Simulation summary

1. Mg$_4$Ni$_2$GeO$_8$ in I4/mmm: r2SCAN+U largest altermagnetic splitting between spin-up and spin-down bands 0.58 eV, average altermagnetic spin splitting 0.063 eV, E(lowest non-altermagnetic order) − E(lowest altermagnetic order) 29.3 meV per magnetic atom
2. manganese iron chloride (Mn$_2$FeCl$_6$) in Pnnm: r2SCAN+U largest altermagnetic splitting between spin-up and spin-down bands 0.47 eV, average altermagnetic spin splitting 0.091 eV, E(lowest non-altermagnetic order) − E(lowest altermagnetic order) 9.7 meV per magnetic atom